Simulation summary

[Co(C₄H₅NO₄)(H₂O)₃] in aqueous solution, octahedral, quartet, ligand bound by 1 amine N and 2 carboxyl O; ligand, in any protonation state: L-aspartate / ωB97M-V/SMD//B3LYP-D4 with no outer waters / intrinsic atomic orbital partial charge on cobalt: 1.39 e / intrinsic atomic orbital charge on the L-aspartate ligand: -1.63 e / IAO group charge averaged over the water ligands: 0.08 e / IAO charge on the most positive H: 0.433 e / atomic spin population of cobalt: 2.77
dication [Co(C₆H₁₅NO₃)(H₂O)₂]²⁺ in water, distorted octahedral, quartet, ligand bound by 3 alcohol OH and 1 amine N, protonated at coordinated alcohol O ×3; ligand, in any protonation state: triethanolamine / ωB97M-V/SMD//B3LYP-D4 with no outer waters / intrinsic atomic orbital partial charge on cobalt: 1.40 e / intrinsic atomic orbital charge on the triethanolamine ligand: 0.43 e / IAO group charge averaged over the water ligands: 0.09 e / IAO charge on the most positive H: 0.438 e / atomic spin population of cobalt: 2.78
[Co(C₅HF₆O₂)(H₂O)₄]⁺ cation in water, octahedral, quartet, ligand bound by 2 carbonyl O; ligand, in any protonation state: hexafluoroacetylacetonate / ωB97M-V/SMD//B3LYP-D4 with no outer waters / intrinsic atomic orbital partial charge on cobalt: 1.43 e / intrinsic atomic orbital charge on the hexafluoroacetylacetonate ligand: -0.78 e / IAO group charge averaged over the water ligands: 0.09 e / IAO charge on the most positive H: 0.435 e / atomic spin population of cobalt: 2.79